In3GaN4 [Pmn21], (010) surface by r²SCAN+rVV10 => γ_surf 1.7 J m-2